a collision-limit estimate on ωB97M(2)//PBE0-D3(BJ) run on gas-phase reaction SnH3(SiH3) → SnH2(SiH3) + H (remark: not checked against measurements) finished: log10 of the upper limit to the high-pressure-limit rate constant (s⁻¹) at 200 °C = -17.2, log10 of the upper limit to the high-pressure-limit rate constant (s⁻¹) at 300 °C = -11.2, log10 of the upper limit to the high-pressure-limit rate constant (s⁻¹) at 400 °C = -7.0
HSE06 ΔSCF on r2SCAN+rVV10 geometries run on silanol-terminated SiO2 (α-cristobalite, (101) face) with 4.9 single ≡Si–OH sites per nm², O atom (in C2H6InO3; bonded to C and O) of the adsorbed product of the step O-InMe2* + O3 → O-InMe(CH2-OOOH)* (earlier: InMe3 binds at O-H and loses Me as CH4), θ = 0.61 nm⁻² (remark: not checked against measurements; the product may have lower forms) finished: O 1s XPS chemical shift referenced to the O-bonded O atom of gas-phase O3 = -2.46 eV
ωB97M-V//ωB97X-D3(BJ) run on gas-phase dissociative electron attachment e⁻ + InH2(NHMe) → InH2 + NHMe⁻ (remark: not checked against measurements) finished: thermochemical threshold at 0 K = 2.57 eV
DFT-r2SCAN run on amorphous indium gallium zinc oxide with an atomic ratio of In:Ga:Zn = 5:1:6, In atom (bonded to 4 O; 3.19 Å from the defect) at an O vacancy holding two H (charge 0; as two H on metals; the missing O was bonded to 2 In and 1 Ga; nearest metals Ga at 1.8 Å, In at 2.1 Å, Zn at 3.0 Å, In at 3.2 Å and Zn at 3.4 Å) (remark: such values missed their lab check, which had only other elements; a learned potential made the glass; includes a lasting rearrangement of the glass) finished: ¹¹⁵In nuclear quadrupole coupling constant (C_Q) = -178 MHz, asymmetry parameter of the nuclear quadrupole interaction = 0.89
ωB97X-D3(BJ) run on gaseous B(OEt)⁺, doublet, cation of: ethoxoboron finished: Hirshfeld atomic charge of B = 0.65 e, Hirshfeld charge of the OEt ligand = 0.35 e, Hirshfeld spin population on the B atom = 0.99, Hirshfeld spin population on the ethoxy ligand = 0.01
DFT-r2SCAN run on Si2W in I4/mmm, C11b-type structure, compressive loading in the [110] direction, uniaxial stress state finished: elastic strain energy per atom under a compressive strain of 0.8% = 1.3 meV per atom, elastic strain energy per atom under a compressive strain of 2% = 8.5 meV per atom, elastic strain energy per atom under a compressive strain of 4% = 35.4 meV per atom, elastic strain energy per atom under a compressive strain of 6% = 83.1 meV per atom, elastic strain energy per atom under a compressive strain of 8% = 153.6 meV per atom, elastic strain energy per atom under a compressive strain of 10% = 248.7 meV per atom
r2SCAN-D4/SMD//B3LYP-D4 with no outer waters run on stepwise complex formation reaction [VO(H2O)5]²⁺ + F⁻ ⇌ [VOF(H2O)4]⁺ + H2O in aqueous medium (remark: the same calculation in ωB97M-V/SMD missed its lab check; the method's mean absolute error on like measurements is 8.8 log units) finished: log10 of the association constant at 25 °C = 23.9
PBE0-D3(BJ)/SMD//B3LYP-D4 run on H3O⁺-assisted hydrolysis of Ga(OH)2(H2O)–AsH2 (a cluster mimicking GaAs) at the Ga–As bond in water, hydrolysis reaction, 6 additional explicit waters, etchant concentration 1 mol/L (remark: this method missed its lab check; includes the metal's uptake of water; the metal may hold too few waters) finished: Gibbs free energy of association of the separated reactants into the reactant complex at 25 °C = -35.2 kJ mol⁻¹, Gibbs energy of the first transition state relative to the separated reactants (3 H transfers, 25 °C) = 35.2 kJ/mol, free energy of the intermediate with respect to the isolated reactants at 25 °C (bond unbroken, no new group on the metal center except water) = 1.0 kJ mol⁻¹, G(product complex) − G(separated reactants) at 25 °C = -14.1 kJ mol⁻¹
r2SCAN-D4//ωB97X-D3(BJ) run on gas-phase dissociation MoPhF5 → MoF5 + Ph (remark: not checked against measurements) finished: bond dissociation energy (BDE) at 0 K = 1.65 eV
RPBE run on HfO2 in P21/c, baddeleyite structure, axes a < b < c, β = 100°, in shear on (011) along [-100], other stresses relaxed finished: true stress in shear at 1.4% strain = 1.36 GPa, true stress in shear at 3.5% strain = 3.43 GPa, true stress in shear at 5.2% strain = 5.15 GPa, true stress in shear at 6.1% strain = 6.00 GPa, true stress in shear at 7% strain = 6.85 GPa, true stress in shear at 8.8% strain = 8.35 GPa
r2SCAN+rVV10//rev-vdW-DF2 run on reaction chain-C6* → CCCC* + C2* on Si-terminated IrSi(011) (axes b < a < c), chain-C6: a chain of bare carbon atoms (remark: not checked against measurements) finished: ΔE_rxn (species adsorbed separately) = 0.42 eV
harmonic transition-state theory on RPBE//rev-vdW-DF2 run on dissociation of adsorbed CHCHCHCHCH into adsorbed CHCHCCHCH and adsorbed H on the Si-terminated (021) surface of C49-TiSi2 (indexed with a < c < b) (remark: the barrier may be too low, as DFT didn't follow the whole path) finished: log₁₀ of the forward rate constant k_f (s⁻¹) at 200 °C = 10.4, log₁₀ of the forward rate constant k_f (s⁻¹) at 300 °C = 10.9, log₁₀ of the forward rate constant k_f (s⁻¹) at 400 °C = 11.2, common logarithm of the rate constant of the back reaction in s⁻¹ per site, at 300 °C and unit coverages = 2.3
HSE06 on r2SCAN geometries run on amorphous indium gallium zinc oxide with an atomic ratio of In:Ga:Zn = 1:3:2, O atom (bonded to 2 In and 2 Ga; 3.92 Å from the defect) at an O vacancy (charge 0; the missing O was bonded to 1 In, 1 Ga and 1 Zn; nearest metals Zn at 1.5 Å, Ga at 1.6 Å, In at 2.5 Å, Ga at 3.1 Å and Ga at 3.1 Å) (remark: such values missed their lab check; a learned potential made the glass; the sign means little, as η is near 1) finished: oxygen-17 quadrupolar coupling C_Q = 3.51 MHz
rev-vdW-DF2 run on I adlayer on PtSi(011) with Si termination, indexed with b < a < c, 1.58 nm² surface supercell (remark: not checked against measurements) finished: average formation energy per adsorbed species at 7.6 per square nanometre, relative to I2 in the gas phase = -1.20 eV, average formation energy per adsorbed species at 10.1 per square nanometre, relative to I2 in the gas phase = -0.77 eV
RPBE//r2SCAN+rVV10 run on Si0.5Ge0.5(100)-(2×1), with one Cl on each dimer atom, after adsorbing 13.1 O per nm², removal of one surface atom as SiO(g), 1.23 nm² cell (remark: not checked against measurements; a rebuilt layer, which a real surface needn't reach; an upper bound; one random arrangement of the alloy) finished: lowest-energy removal cost among the sites examined, any ligands taken off the surface = 4.35 eV
LAK on r2SCAN geometries run on InGaZnO4 (amorphous, low density, 4.75 g/cm³), Zn atom (neighbours O at 1.96, 1.97, 2.02 and 2.11 Å; nearest metal Zn at 2.99 Å; 4.05 Å from the defect) at an O vacancy (charge +1; the missing O was bonded to 1 In, 1 Ga and 1 Zn; nearest metals In at 1.8 Å, Zn at 2.0 Å, Ga at 2.8 Å, In at 3.6 Å and Zn at 4.0 Å) (remark: not checked against measurements; a learned potential made the glass; the isotropic part lacks core polarization; this form is never the stable one in HSE06) finished: a_iso(⁶⁷Zn) = -6.3 MHz, ⁶⁷Zn hyperfine coupling A_xx (smallest-magnitude principal value) = -6.1 MHz, ⁶⁷Zn hyperfine tensor eigenvalue of second-largest magnitude = -6.3 MHz, ⁶⁷Zn hyperfine tensor eigenvalue of greatest magnitude = -6.6 MHz